First-principles data

Crystal & Case & Method & Remark & Result \\
\hline
one Cu atom filling a single Nb vacancy 0.7 Å beneath the Si-terminated (10-12) facet of NbSi$_{2}$ & - & BEEF-vdW on rescaled rev-vdW-DF2 geometries & the same calculation in rev-vdW-DF2 missed its lab check on pure metals & substitution energy E$_{sub}$ (Cu on the Nb site, elemental solid reference states) 1.52 eV; segregation energy E$_{seg}$ with respect to the same type of site at a depth of 4.1 Å (negative if this site is favoured) -1.83 eV \\
gas-phase reaction Se(NHtBu)2 → Se(NHtBu) + NHtBu & - & a collision-limit estimate on ωB97M-V//PBE0-D3(BJ) & not checked against measurements & log10 of an upper bound on the high-pressure rate constant in s⁻¹ at 200 °C -1.6; log10 of an upper bound on the high-pressure rate constant in s⁻¹ at 300 °C 2.3; log10 of an upper bound on the high-pressure rate constant in s⁻¹ at 400 °C 5.1 \\
Co solute at the Σ13(510)[001] symmetric tilt grain boundary of fcc Cu & occupying Cu lattice sites, 3.07 solutes per nm² & PBEsol & - & Co impurity moment 1.67 μ_B \\
low-density amorphous structure of InGaZnO$_{4}$ at 5.53 grams per cubic centimetre & H atom (neighbours Ga at 1.63 Å (which has 3 O), Zn at 1.77 Å (4 O); nearest O at 2.59 and 2.61 Å) at an O vacancy holding one H (charge +1; as H on metal; the missing O was bonded to 1 In, 1 Ga and 1 Zn; nearest metals Ga at 1.7 Å, Zn at 2.0 Å, In at 2.3 Å, Ga at 2.8 Å and Ga at 3.3 Å) & LAK on r²SCAN geometries & such values missed their lab check, which had only other elements; a learned potential made the glass; includes a lasting rearrangement of the glass & ²H quadrupole coupling constant C_Q 0.071 MHz; EFG asymmetry parameter η 0.33 \\
gaseous Ni(CO)3(SMe2)⁺ & doublet, cation of: tricarbonyl(dimethyl sulfide)nickel & ωB97X-D3(BJ) & - & widest C–Ni–S angle 131 degrees \\
α-quartz SiO$_{2}$ & complex of nitrogen substituting for oxygen and magnesium substituting for silicon, charge 0, spin 1/2, about C1 symmetry, nucleus: O with 1 N at 1.34 Å and 1 Si at 1.71 Å, 1.34 Å from the atom with the most spin & r²SCAN on HSE06 geometries & - & ¹⁷O NQCC -12.6 MHz; integrated spin magnetization in the atom's Voronoi volume 0.206 electrons \\
otherwise H-passivated Si(001)-2×1 surface with rebonded SB steps & reaction BCl3(g) → BCl2* + Cl* (dissociative adsorption) at two neighbouring rebonded atoms at a step's foot (bare Si and bare Si), 4.73 nm² surface cell & rev-vdW-DF2//r²SCAN+rVV10 & not checked against measurements & reaction energy ΔE, separated reactants → product -2.61 eV \\
Br$_{2}$ on the bare ruthenium (0001) surface & coverage 0.99 per nm², reacted: split into 2 × Br (on Ru), 1 Br-Br bond opened & r²SCAN+rVV10 & - & min. d(Br–Ru), adsorbate Br to surface Ru 2.59 angstrom \\
clean NiSi(010) (Pnma setting, b the shortest axis) & Al atom (in AlCl2; bonded to 2 Cl, and to 2 Si of the surface) of reacted AlMeCl2 (split into AlCl2 (on Ni and Si) and CH3 (on Si)), adsorbed at an areal density of 0.89/nm² & PBEsol ΔSCF on r²SCAN+rVV10 geometries & not checked against measurements; the thin slab distorts; the surface is metastable, as it has a lower form; other products may be lower & core-level Al 2p3/2 binding-energy shift (relative to Al bonded to C and 2 Cl in gaseous AlMeCl2, after adding the adsorbate-free surface's work function) -3.60 eV \\
the reactant complex of the gas-phase reaction Si(CH3)3(N(CH3)2) + HOSiH2OSiH2OH → Si(CH3)3(OSiH2OSiH2OH) + HN(CH3)2 & singlet; path: proton relay through the neighboring OH; second reactant: a molecular model of a pair of neighbouring silanols; surface modeled: silica & ωB97X-D3(BJ) & - & S − ΣS(free reactants) at 298 K, 1 bar -195.5 J/(mol K); Hirshfeld partial charge summed over the first reactant's atoms 0.17 e \\
XeF$_{2}$ adsorption complex on O-terminated TiN(111), with the O overlayer continuing the N sublattice at 1 ML and one third of its atoms bonded to H & coverage 1.08 per nm², reacted: split into Xe (unbound) and 2 × F (on Ti), 2 Xe-F bonds opened & vdW-DF2 & an idealized termination & min. d(F–Ti), adsorbate F to surface Ti 1.84 angstrom \\
gaseous ZrCl(NMe2) & name: chloro(dimethylamido)zirconium & ωB97M-V//ωB97X-D3(BJ) & a ground state's spin is unsure & energy change of the cation on relaxation from the neutral geometry -0.22 eV; ΔE for anion relaxation from the neutral equilibrium structure -0.08 eV \\